DFT results

With r2SCAN meta-GGA, we obtain for B₃Ca₅FO₉ (space group Cm, monoclinic) (2 GPa) (remark: without LO-TO splitting) a highest zone-center phonon frequency of 1356 cm-1.

With PBEsol+DMFT, we obtain for the Ti-Ir-Cu compound TiIrCu₄ (space group F4̄3m, cubic) a largest lasting moment of a d shell in the paramagnet of 0.189 μB, a largest instantaneous moment of a d shell of 1.637 μB and a mass enhancement of the quasiparticles of 1.081.